Calculated properties

GGA-PBEsol predicts that the Ca1 Mg1 Sb2(1 0 0) surface [Pmmn] (thickness t = 10.9 Å) has a surface energy σ of 0.8 J m⁻².
r²SCAN gives the (010) surface of Sn5HgSe6 [C2/m] (6.3 Å film) (remark: doubtful: it includes the strain energy of another functional's geometry) a surface energy σ of 0.4 J m⁻².
vdW-DF predicts that the V(0 0 1) surface [Fd-3m] (thickness t = 4.6 Å) (remark: doubtful: it includes the strain energy of another functional's geometry) has a surface energy σ of 2.7 J m⁻². Experimentally, V (bcc, Im-3m) has a mean surface energy of 2.5 J/m².
rMS-RPBEl gives the Bi1 K1 S1 Se1(11-20) surface [R3m] (thickness t = 6.2 Å) (remark: doubtful: it includes the strain energy of another functional's geometry) a surface energy σ of 0.4 J m⁻².
r²SCAN predicts that the Ba1 I1 Sb1 Sr1(11-20) surface [R3m] (thickness t = 7.3 Å) has a surface energy σ of 0.6 J m⁻².
GGA-PBEsol predicts that the (11-20) surface of LaYZn2In2 [P-3m1] (7.0 Å film) has a surface energy σ of 1.2 J m⁻².
HSE predicts that the Co3 Ge1 Y2(10-10) surface [P6_3/mmc] (thickness t = 13.4 Å) (remark: doubtful: it includes the strain energy of another functional's geometry) has a surface energy σ of -1.3 J m⁻².
PET-OMat-S (machine-learned potential) predicts that the Cu2 Mn1 S4 Si1(1 0 0) surface [I-42m] (thickness t = 10.6 Å) has a surface energy σ of 0.8 J m⁻².
HSE gives the (110) surface of Pt4Ag [I4/m] (13.3 Å film) (remark: doubtful: it includes the strain energy of another functional's geometry) a surface energy σ of 2.3 J m⁻².
AM05 predicts that the In1 La1 Mg2 Si1(1 0 0) surface [I4mm] (thickness t = 8.8 Å) (remark: doubtful: it includes the strain energy of another functional's geometry) has a surface energy σ of 1.1 J m⁻².
DFT-LDA predicts that the Ba1 Cd1(1 1 0) surface [Pm-3m] (thickness t = 11.7 Å) (remark: doubtful: it includes the strain energy of another functional's geometry) has a surface energy σ of 0.5 J m⁻².
GGA-PBEsol gives the (110) surface of PdCu4Zn5 [P4/mmm] (8.3 Å film) (remark: doubtful: the cells may differ in a second way, such as a distortion that only some of them made, so their differences needn't come from the stated change) a surface energy σ of 1.4 J m⁻².